Within r2SCAN with spin–orbit coupling, AcLaLi2F8 (I-4) is found to have a valence-band spin-splitting energy of 73 meV and a SOC-induced conduction-band spin splitting of 21 meV.
Within r2SCAN with spin–orbit coupling, Ba2S3 (I4_1md) is found to have a valence-band spin-splitting energy of 0.00 meV and a SOC-induced conduction-band spin splitting of 1 meV.
Within r2SCAN with spin–orbit coupling, AuCs5P2 (P6_3/mmc) is found to have a valence-band spin-splitting energy of 0.00 meV, an α (VB spin splitting) of 0.00 eV Å, a SOC-induced conduction-band spin splitting of 0.00 meV and a k-linear conduction-band spin-splitting coefficient of 0.00 eV Å.
C17H10ClN3O2 (P-1) was studied in r2SCAN with spin–orbit coupling, where its valence-band spin-splitting energy equals 0.00 meV, its α (VB spin splitting) equals 0.00 eV Å, its SOC-induced conduction-band spin splitting equals 0.00 meV and its k-linear conduction-band spin-splitting coefficient equals 0.00 eV Å.